Simulation summary

VSn2S5Se [Cm] / MGGAC / largest single-site spin moment (m_max) 1.266 μB
ordered Cd0.75Zn0.25S0.5Se0.5 [Amm2], (010) surface, 15.8 Å slab / DFT (r2SCAN) / electron affinity (EA) 3.8 eV
LaYPd5Ga2 [P4/mmm], Pb incorporated on the Ga sublattice, 1-in-8 replacement / hybrid DFT (HSE06) / energy of substitution 1.2 eV
Sc2SeSTe [Cm] / DFT (LDA) (remark: doubtful: the gap is so narrow that the bands may be inverted) / reciprocal of the direction-averaged inverse hole effective mass 0.424 m0